Formula; System; Method; Remark; Result
H⁺ release from aqueous [GaCl₂(H₂O)₄]⁺ with elimination of H₂O to form dissolved [GaCl₂(OH)(H₂O)₂]; -; ωB97M-V/SMD//B3LYP-D4 with no outer waters and a literature proton hydration energy; "this method missed its lab check; the method's mean absolute error on like measurements is 4.1 log units"; "acid ionization constant (pK_a) at 25 °C -1.8; ΔG° of reaction at 25 °C -10.2 kJ/mol"
InGaZnO₄ glass; reaction Ga-O + H2 → Ga-H + H-O of one molecule with one Ga-O bond, attack on the Ga of one GaO4 unit, at a 1.84 Å bond selected for a low-lying product, leaving O shared by 2 Ga and 1 Zn at 89° and 96° to that bond; rev-vdW-DF2 on r²SCAN+rVV10 geometries; "the same calculation in r2SCAN+rVV10 missed its lab check on reaction energies; a learned potential made the glass; other bonds change too; the search is unsure in glasses with a metal; reducing the cations instead may be far more favourable"; reaction energy relative to the gas-phase molecule and the pristine glass (negative = exothermic) -0.01 eV